{"compound": "a-InGaZnO (In:Ga:Zn = 1:3:6)", "system": "O atom (bonded to 1 In, 1 Ga and 2 Zn at 1.90 to 2.19 Å), quenched structure 1, no defects", "method": "r²SCAN with semicore states", "remark": "such values missed their lab check; a learned potential made the glass", "quadrupole coupling C_Q of ¹⁷O [MHz]": 1.58}
{"compound": "amorphous In-Ga-O with In:Ga = 3:1", "system": "O atom (bonded to 3 In and 1 Ga at 2.09 to 2.24 Å), quenched structure 3, no defects", "method": "r²SCAN with semicore states", "remark": "such values missed their lab check; a learned potential made the glass; the sign means little, as η is near 1", "quadrupole coupling C_Q of ¹⁷O [MHz]": -1.73}
{"compound": "amorphous InGaZnO₄", "system": "O atom (bonded to 2 In and 2 Ga; 3.66 Å from the defect) at an O vacancy holding one H (charge +1; as H on metal; the missing O was bonded to 3 In and 1 Ga; nearest metals In at 1.9 Å, In at 2.1 Å, Ga at 2.4 Å, In at 2.4 Å and Ga at 3.3 Å)", "method": "LAK on r²SCAN geometries", "remark": "such values missed their lab check; a learned potential made the glass; includes a lasting rearrangement of the glass", "quadrupole coupling C_Q of ¹⁷O [MHz]": -1.41}
{"compound": "amorphous In-Ga-Zn oxide (In:Ga:Zn = 5:1:3)", "system": "O atom (bonded to 4 In; 3.14 Å from the defect) at interstitial H (charge -1; as a hydroxyl; nearest metals Zn at 2.4 Å, In at 2.6 Å, In at 2.7 Å, In at 2.7 Å and In at 2.8 Å)", "method": "HSE06 on r²SCAN geometries", "remark": "such values missed their lab check; a learned potential made the glass; it may ionize in a larger cell; metals trap two of the electrons, and in HSE06 such forms are almost never as stable as charge +1; the sign means little, as η is near 1", "quadrupole coupling C_Q of ¹⁷O [MHz]": 2.94}
{"compound": "a-InGaZnO (In:Ga:Zn = 10:1:1)", "system": "O atom (bonded to 3 In; 2.84 Å from the defect) at an O vacancy holding two H (charge 0; as two H on metals; the missing O was bonded to 3 In and 1 Zn; nearest metals In at 2.1 Å, In at 2.2 Å, Zn at 2.3 Å, In at 3.1 Å and In at 3.2 Å)", "method": "LAK on r²SCAN geometries", "remark": "such values missed their lab check; a learned potential made the glass", "quadrupole coupling C_Q of ¹⁷O [MHz]": 4.34}
{"compound": "a-InGaZnO (In:Ga:Zn = 2:2:1)", "system": "O atom (bonded to 1 In, 2 Ga and 1 Zn at 1.86 to 2.24 Å), quenched structure 1, no defects", "method": "HSE06 on r²SCAN geometries", "remark": "such values missed their lab check; a learned potential made the glass", "quadrupole coupling C_Q of ¹⁷O [MHz]": 3.44}
{"compound": "a-InGaZnO (In:Ga:Zn = 1:3:2)", "system": "O atom (bonded to 1 In and 3 Zn; 3.07 Å from the defect) at an O vacancy holding one H (charge -1; as H on metal; the missing O was bonded to 2 Ga and 1 Zn; nearest metals Zn at 1.9 Å, Ga at 2.0 Å, Ga at 2.7 Å, Ga at 3.2 Å and In at 3.4 Å)", "method": "HSE06 on r²SCAN geometries", "remark": "such values missed their lab check; a learned potential made the glass; metals trap two of the electrons, and in HSE06 such forms are almost never as stable as charge +1", "quadrupole coupling C_Q of ¹⁷O [MHz]": 2.09}
{"compound": "amorphous In-Zn-O with In:Zn = 1:1", "system": "O atom (bonded to 4 In at 2.16 to 2.31 Å), quenched structure 3, no defects", "method": "r²SCAN", "remark": "such values missed their lab check; a learned potential made the glass", "quadrupole coupling C_Q of ¹⁷O [MHz]": 1.57, "field-gradient asymmetry η": 0.45}